Simulation summary

Compound  Symmetry  Method  Remark  Energy of mixing from Ti and Ta in the P6/mmm structure [meV/atom]
Ta2Ti  P63/mmc  EAM (force field)  doubtful: the cell and its end members may not have kept one structure  112.2